Calculated properties

AgAl2In2Li3S10Zn2 (space group P1) was studied in DFT-HSE06, where its computed smallest direct gap equals 2.81 eV and its computed band gap including spin-orbit coupling equals 2.81 eV. Within r2SCAN, against HSE06's band edges, interstitial H in InAlAs2 (space group Pna21) is found to have a donor level below the CBM of 0.69 eV, a min(E_T − E_V, E_C − E_T) for the deepest defect level of 0.69 eV, an acceptor ionization energy of 0.91 eV and an E_f(H_i⁺, E_F = E_VBM) of 1.08 eV. The He interstitial in C3O6Zr7 (space group P-31m) was studied in DFT-r2SCAN (remark: in a cell of 16 atoms), where its binding energy of a single interstitial He atom equals -0.40 eV and its relaxation volume Ω_rel of an interstitial helium atom equals 2.4 Å³. Within DFT-PBEsol, V5B12 (space group P6/mmm) is found to have an E_f of -0.7 eV atom⁻¹. Within r2SCAN+rVV10, averaged at 300 K, alpha-zinc silicate is found to have a direction-averaged hole mass of 4.99 mₑ. Pt2Ra6Se (space group C2/m) was studied in DFT-r2SCAN, where its bulk modulus B equals 14 GPa. Within DFT-HSE06, Zn9Se8Cl2 (space group Pm) is found to have a computed smallest direct gap of 2.46 eV. AlBeCuHgTe5Zn (space group C2) was studied in r2SCAN+rVV10, where its E_f equals -0.4 eV atom⁻¹.